First-principles data

Task: estimate the r2SCAN result for Sn impurity at the Sigma 3 (112) symmetric tilt boundary about [1-10] in bcc Mo (Mo-site substitution, d = 1.4 Å from the GB plane, GB area per solute 0.73 nm²) (remark: this method missed its lab check).
Answer: segregation energy from a substitutional site in bulk Mo (negative if bound) -0.24 eV